DFT results

We ran HSE06 ΔSCF on r2SCAN+rVV10 geometries on an O atom (bonded to N, and to Si of the surface) of intact adsorbed Co(CO)3(NO) on p(2×2) asymmetric-dimer reconstruction of clean Si(100) (at a coverage of 0.85/nm²) (remark: its lab check passed, but had no case like this; less sure, as electrons probably drifted into a level that the hole pulls down) and found that its oxygen 1s ionisation energy referred to the adsorbate-free surface's vacuum level after calibration against a single measured line is 536.33 eV.
We ran r2SCAN ΔSCF on an O atom (bonded to 2 Hf at 1.93 to 2.15 Å and 1 Ta at 2.11 Å; 2.0 Å into the monoclinic HfO2(001) from the electrode's outer plane) in a stack of m-HfO2(001) between two TaN(001) contacts (remark: atoms' shifts narrowly missed their lab check; one small model of the interface; the stack has a lower, rebuilt form; the oxide's binding energies are probably too high) and found that its Fermi-level-referenced O 1s binding energy (calibrated with one measured line) is 531.36 eV.
When a surface O atom (bonded to Si, and to Si of the adsorbate; level with the adsorbate-free surface's top heavy atom) beside the adsorbed product of the step O-SiMe2(NMe2)* + H → O-SiMe2(NMeCH2)* + H2 (earlier: SiMe2(NMe2)2 binds at O-H and loses NMe2 as HNMe2) on α-cristobalite SiO2(101) slab with single (Q3) silanols at a coverage of 4.9 nm⁻² (at a coverage of 0.61/nm²) is calculated with r2SCAN ΔSCF on r2SCAN+rVV10 geometries (remark: its lab check passed, but had no case like this; the product may have lower forms), the oxygen 1s ionisation energy referred to the adsorbate-free surface's vacuum level after calibration against a single measured line is 537.66 eV, the O 1s BE shift from the substrate signal is -0.31 eV, the O 1s initial-state shift vs. the substrate line is -0.25 eV and the O 1s final-state shift vs. the substrate line is -0.06 eV.
We ran HSE06 ΔSCF on r2SCAN+rVV10 geometries on a surface O atom (bonded to H and Hf; 0.5 Å above the adsorbate-free surface's top heavy atom) beside reacted EtOH (split into C2H5O (on Hf) and H (on O)) on clean monoclinic HfO2(001) surface (at a coverage of 0.95/nm²) (remark: its lab check passed, but had no case like this; the surface is metastable, as it has a lower form; other products may be lower) and found that its oxygen 1s ionisation energy referred to the adsorbate-free surface's vacuum level after calibration against a single measured line is 536.65 eV and its O 1s BE shift from the substrate signal is 0.60 eV.